We ran HSE06 on an O vacancy near the amorphous-Al2O3/bixbyite-In2O3(001) interface (1.2 Å into the a-Al2O3 from interface 1) (remark: one site in one model; shallow levels aren't counted; a lower structure may be missing) and found that its thermodynamically stable charge state for all Fermi levels in the gap of bixbyite In2O3 is 2 e.